Simulation summary

- SbS (space group P3̄m1): r2SCAN+rVV10 formation energy per atom -0.19 eV per atom
- ZrTi₂H₄ (space group I4₁/a): r2SCAN meta-GGA ρ 4.90 g cm⁻³, formation energy with respect to competing phases 37 meV atom⁻¹, E_coh 3.98 eV per atom, DOS(E_F) 0.32 per eV per atom
- Nb4V2Si5 (space group Ibam), (010) surface: r2SCAN meta-GGA E_vac − E_F 4.29 eV
- AsTe (space group Fm3̄m): r2SCAN+rVV10 rigidity modulus 23 GPa, Young's modulus E 62 GPa
- Gd₂O₂Te (gadolinium oxytelluride) (space group I4/mmm): r2SCAN meta-GGA bulk modulus K 82 GPa
- CuScSeS (space group P3m1): r2SCAN meta-GGA average volume per atom 19.7 Å^3/atom
- NbVCl₆ (space group P3̄1m): r2SCAN+U+rVV10 (remark: the magnetic order is undecided) total magnetic moment per atom 0.25 μ_B/atom
- Sr2HfS4 (space group Pbam): r2SCAN+rVV10 ρ 4.64 g cm⁻³, formation energy with respect to competing phases 30 meV atom⁻¹, E_coh 5.47 eV per atom
- Y2O2Te (space group P-3m1): r2SCAN meta-GGA bulk modulus K 104 GPa
- Ag₃BiTe₃ (space group R3̄), compare: mixture: DFT-LDA theoretical LDA band gap 0.63 eV
- CdZnSi2P4 (space group I-4): a learned potential, at 300 K with vibrations, on a structure that the potential relaxed and DFT didn't volume at 300 K from a machine-learned potential including vibrational effects 20.01 Å^3/atom
- Fe₃Pt₄Al (space group Pmmm): r2SCAN meta-GGA total magnetic moment per atom 1.33 μ_B/atom
- calcite-type iron(III) borate: r2SCAN+U rigidity modulus 104 GPa, Young's modulus E 264 GPa [lab value: shear modulus 115.1 GPa (trigonal, 298 K, Hill average of single-crystal stiffnesses, Brillouin scattering)]
- ordered Sr₀.₅Ca₀.₅Te (space group R3̄m): r2SCAN meta-GGA total magnetic moment per atom 0.00 μ_B/atom
- LiCdSb (space group F-43m), (331) surface: r2SCAN meta-GGA specific surface energy 0.43 J/m^2
- Ti8O13 (space group C2/m), (40-3) surface: r2SCAN meta-GGA E_vac − E_F 3.08 eV